Calculated properties

At the rev-vdW-DF2 level, an adlayer of atomic C on Ru(10-15) (1.35 nm² cell) (remark: the surface itself rearranges; may be far too high, as forms that rebuild the surface were set aside) shows a work function of the adsorbate-covered surface at 14.0 per nm² of 6.06 eV and a mean net charge per adsorbate from Bader analysis, coverage 14.0 per nm² of -0.54 e. At the PBEsol on rescaled r²SCAN geometries level, an unsupported nanowire of diameter 0.8 nm with its axis along [100], made of tetragonal WSi2 (tungsten disilicide) [#139] (12 atoms per unit cell, composition W4Si8) (remark: this method missed its lab check on elements' work functions) shows a work function of 4.62 eV. According to rev-vdW-DF2, an adlayer of N(CH3)3 on Ir(111) (1.03 nm² cell) has a work function of the adsorbate-covered surface at 3.9 per nm² of 2.81 eV and a mean net charge per adsorbate from Bader analysis, coverage 3.9 per nm² of 0.08 e. According to DFT-r2SCAN, a suspended (110)-oriented film, 1.13 nm in thickness, of cubic CoSi2 (cobalt disilicide) [#225] (6 atomic planes, ordered array of 5 O adatoms per nm² on the upper surface) (remark: this method missed its lab check on elements' work functions) has a WF (avg. of top and bottom faces) of 5.20 eV. At the DFT-r2SCAN level, an unsupported nanowire of diameter 0.91 nm with its axis along [100], made of cubic NiAl (nickel monoaluminide) [#221] (16 atoms per unit cell, composition Al8Ni8) (remark: this method missed its lab check on elements' work functions; magnetic here, unlike the bulk, perhaps spuriously) shows a work function of 4.51 eV. According to rev-vdW-DF2, an adlayer of EtCp on Rh(111) (1.01 nm² cell) has a work function of the adsorbate-covered surface at 1.0 per nm² of 4.31 eV, a mean net charge per adsorbate from Bader analysis, coverage 1.0 per nm² of -0.13 e, a work function of the adsorbate-covered surface at 2.0 per nm² of 3.90 eV, a mean net charge per adsorbate from Bader analysis, coverage 2.0 per nm² of -0.22 e, a work function of the adsorbate-covered surface at 3.0 per nm² of 3.57 eV and a mean net charge per adsorbate from Bader analysis, coverage 3.0 per nm² of -0.29 e. According to r²SCAN+rVV10, a coherently strained Ir film on a WSe2 monolayer (3 atomic layers) has a work function Φ of 4.65 eV, a shortest distance between the first layer and substrate Se atoms of 2.50 Å, an average Bader charge of the first-layer atoms of -0.10 e, an absolute Hirshfeld spin moment per atom of the top layer of 1.11 Bohr magnetons and a d-band center of the topmost atomic layer (E_F = 0) of -2.05 eV. At the DFT-r2SCAN level, a free-standing 0.58 nm diameter [100] nanowire of TiSi2 [Fddd] (with a the shortest axis and c the longest, 9 atoms per repeat, as Ti3Si6) (remark: this method missed its lab check on elements' work functions; partly reconstructed from the ideal cut; magnetic here, unlike the bulk, perhaps spuriously; counted from a Fermi level inside its gap) shows a work function of 4.03 eV. At the r²SCAN+rVV10 level, a full inhibitor layer of (dimethylamino)trimethylsilane (bound by SiMe3(NMe2) → SiC5H14N* + ½ H2) on clean W(110) surface (A = 1.48 nm², θ = 2.0 molecules nm⁻²) shows a work function Φ of 2.84 eV. At the PBEsol on rescaled r²SCAN geometries level, a suspended (100)-oriented film, 0.83 nm in thickness, of orthorhombic IrSi (iridium monosilicide) [#62] (9-atomic-layer slab, Si-terminated on both sides, unrelaxed spacing of 1.00 Å to the subsurface Ir layer) (remark: this method missed its lab check on elements' work functions) shows a work function of 5.07 eV. At the rev-vdW-DF2//r²SCAN+rVV10 level, O/Cu(111) with 6.1 O atoms nm⁻² adsorbed on the originally clean surface (lateral cell area of 0.66 nm²) (remark: r2SCAN+rVV10 missed its lab check on level shifts) shows a work function Φ of 6.51 eV and a work-function difference, modified minus unmodified surface of 1.45 eV. According to rev-vdW-DF2, the CH* adlayer on HfSi(210) (Si termination, b < c < a) (simulation cell of 1.07 nm² in the surface plane) has a work function of the adsorbate-covered surface at 0.9 per nm² of 4.41 eV, a mean net charge per adsorbate from Bader analysis, coverage 0.9 per nm² of -1.54 e, a work function of the adsorbate-covered surface at 3.7 per nm² of 4.36 eV, a mean net charge per adsorbate from Bader analysis, coverage 3.7 per nm² of -1.54 e, a work function of the adsorbate-covered surface at 5.6 per nm² of 4.23 eV and a mean net charge per adsorbate from Bader analysis, coverage 5.6 per nm² of -1.55 e. According to RPBE//r²SCAN+rVV10, Br/Al(111) with 3.6 Br atoms nm⁻² adsorbed on the originally clean surface (lateral cell area of 0.83 nm²) (remark: r2SCAN+rVV10 missed its lab check on level shifts) has a work function Φ of 4.82 eV and a work-function difference, modified minus unmodified surface of 0.80 eV. According to r²SCAN+rVV10, Al grown pseudomorphically on Ag(110) (3 atomic layers) has a work function Φ of 4.17 eV, a shortest distance between the first layer and substrate Ag atoms of 2.72 Å, an average Bader charge of the first-layer atoms of 0.65 e and an absolute Hirshfeld spin moment per atom of the top layer of 0.00 Bohr magnetons. According to r²SCAN+rVV10, a coherent epitaxial Co layer on clean TiC(100) (2 atomic layers) has a work function Φ of 4.14 eV, a shortest distance between the first layer and substrate C atoms of 1.93 Å, an average Bader charge of the first-layer atoms of 0.04 e, an absolute Hirshfeld spin moment per atom of the top layer of 2.16 Bohr magnetons and a d-band center of the topmost atomic layer (E_F = 0) of -1.88 eV. At the DFT-r2SCAN level, an unsupported nanowire of diameter 1.91 nm with its axis along [001], made of tetragonal CuAl2 (copper dialuminide) [#140] (96 atoms per unit cell, composition Al64Cu32) (remark: this method missed its lab check on elements' work functions) shows a work function of 4.39 eV.